Calculated properties

r2SCAN gives the Cu2CrVO4(11-1) surface (space group #10) a surface energy σ of 1.0 J/m2.
r2SCAN gives Mn3CoGa2 (space group #65) a shear modulus of 42 GPa and an elastic modulus (E) of 113 GPa.
HSEsol gives Cs2Au2CdBi2 (space group #12) a calculated band-gap energy of 1.7 eV.
r2SCAN+DMFT at 600 K with a fixed double counting, paramagnetic predicts that FeNiSi (space group #62) (double counting: fixed, bands: r2scan, kelvin: 600) has a PM-state E_gap (DMFT) of 0.0 eV, a DMFT long-time local moment along one axis in the paramagnetic state, maximum over sites of 0.40 μB and a max. local √⟨m_z²⟩ (DMFT) of 1.68 μB.
r2SCAN predicts that LuGa3O6 (space group #166) has a net magnetization of 0.0 Bohr magnetons per atom.
r2SCAN+U gives NiV2O5 (space group #2) a net magnetization of 0.0 Bohr magnetons per atom.
r2SCAN gives the KLaAg6Sc3SbO12(10-10) surface (space group #149) (remark: may be polar) a surface energy σ of 1.0 J/m2.
r2SCAN+rVV10 gives Ni4RuTa3Te4 (space group #10) a shear modulus of 30 GPa and an elastic modulus (E) of 77 GPa.
PBEsol predicts that the FeRhAl2(110) surface (space group #123) has a WF of 4.8 eV.
r2SCAN predicts that KCu2Ni2S3 (space group #99) (remark: the magnetic order is undecided) has a site magnetic moment (max.) of 0.64 μB, a μ_0M_s of 0.00 T, a Fermi-level spin polarization magnitude of 0.00 % and a magnetic energy difference ΔE = E_other − E_FM (lowest-energy other order) of -1 meV per magnetic atom.
r2SCAN predicts that LiMn2GaGe2 (space group #99) has a theoretical density of 5.65 g/cm3, an energy above the convex hull of competing phases of 88 meV/atom, an energy of cohesion of 3.28 eV/atom and a Fermi-level density of states of 0.35 per eV per atom.
r2SCAN gives Cu2VO5 (space group P-1) a calculated band-gap energy of 0.5 eV.
HSE06 gives half-Heusler YPdSb (space group F-43m) a calculated direct gap E_g^dir of 1.33 eV.
HSE06 predicts that Fe3ReO8 (space group #1) has a ΔE_f of -1.6 eV/atom.
r2SCANh predicts that SmCrS3 (space group #62) (remark: 4f levels left out) has an E_g (r2SCANh) of 1.15 eV and an E_g,dir − E_g (r2SCANh) of 0.00 eV.
r2SCAN+rVV10 gives Mn2GeTaSe6 (space group #156) a ΔE_f of -0.7 eV/atom.